Calculations on an O atom (neighbours Ga at 1.86 Å (which has 4 O), Ga at 1.90 Å (4 O), Ga at 2.00 Å (5 O)) in amorphous InGaZnO<sub>4</sub> (a-InGaZnO<sub>4</sub>) (sample 4, generated by quenching, no defect introduced) with r2SCAN (remark: not checked against measurements; a learned potential made the glass) yield an initial-state O 1s core-level shift (CLS) from the mean O binding energy in the defect-free film of 0.45 eV.